First-principles data

PET-MAD-S 1.6 (machine-learned potential) gives Nb₃AsP₂ (Cm, No. 8) ((001) plane strained biaxially by +4.5%, remaining dimensions unchanged) an elastic strain energy of 72.16 meV/atom and a mean in-plane stress σ_∥ (positive = tensile) of 14.59 GPa.
HSE06@PBE predicts that ordered Ge₀.₇₅Si₀.₂₅O₂ (C2, No. 5) has a calculated smallest valence-to-conduction band gap at the same k-point of 5.766 eV.
PET-OMat-S (machine-learned potential) gives Co₂PCl (P4̄m2, No. 115) an incompressibility of 77 GPa.
GGA-PBEsol gives a sheet of InS (+3% biaxial strain in its plane) an avg. NN distance r_NN of 2.546 angstrom, a vertical height h between the lowest and highest atoms of 5.029 angstrom, a shortest S–neighbor distance in the first coordination shell of 2.546 angstrom and a d_max from S to its first coordination shell of 2.546 angstrom.
r²SCAN+rVV10 predicts that 2H-WTe2 (P63/mmc) has a Hill-averaged shear modulus G_H of 32.30 GPa, a VRH Young's modulus of 76.34 GPa, an elastic tensor component C11 of 138.0 GPa, an elastic tensor component C12 of 27.45 GPa and an elastic tensor component C13 of 11.04 GPa. Experiment gives WTe2 (Pmn21) a Young's modulus of 149.1 GPa (monolayer).
GGA-PBEsol gives gamma-copper monobromide (F4̄3m, No. 216) ([111] axis strained by +2%, remaining dimensions unchanged) (remark: doubtful) a uniaxial stress (tension positive) of 1.651 GPa.
MACE-MPA-0 (machine-learned potential) gives InGa2N3 (C2221) a formation energy from the elements of -0.3 eV atom⁻¹.
LDA+U gives PbBi₂TiO₆ (R3, No. 146) ((0001) biaxial strain, ε = +1%) a calculated energy gap of 1.7 eV.